MgSeO3 in Pnma by r2SCAN+U, scaled to measurement => photoluminescence (PL) emission energy of divalent manganese from r2SCAN with a Hubbard U correction 1.81 eV
SrSCl in Cmce by r2SCAN meta-GGA => atomic volume 26.3 Å^3/atom
Ag2Ga2Se3S in C2, lithium in an interstitial position by a hydrogen-like model (on r2SCAN's band mass) (remark: a hydrogen-like estimate) => donor level below the CBM 0.02 eV, deepest defect level measured from the nearest band edge 0.02 eV
Fe15Ir in Pm-3m by r2SCAN meta-GGA => bulk modulus 186 GPa
MgHgO2 in R-3m by r2SCAN+rVV10 => G 27 GPa, E 75 GPa
ZrRhZn in Cmcm by r2SCAN meta-GGA => computed E_g 0.00 eV
Y3ScO6 in Ia-3 by HSE06 hybrid DFT => computed E_g 5.38 eV
BaRh2Ge2 in I4/mmm by r2SCAN meta-GGA => computed E_g 0.00 eV
Y2N in R-3m by r2SCAN+rVV10 => atomic volume 20.9 Å^3/atom
K4BaI6 in R-3c, (10-11) face by r2SCAN+rVV10 (remark: perhaps lowered by a distortion) => γ_surf 0.20 J/m2
Sc10Ge3Te3 in P-62m, (10-10) surface by r2SCAN+rVV10 => work function Φ 3.98 eV
Cd2InBi5 in Cm by r2SCAN+rVV10 => magnetic moment 0.00 μB/atom
Ta3C in R-3m by r2SCAN meta-GGA => bulk modulus 244 GPa
Nb2Ge in I4/mcm by r2SCAN meta-GGA => E_f -0.43 eV atom⁻¹
tetragonal praseodymium orthovanadate in I41/amd, (100) face by r2SCAN meta-GGA => γ_surf 0.58 J/m2
FeIn31O32 in I4mm by r2SCAN meta-GGA => atomic volume 18.1 Å^3/atom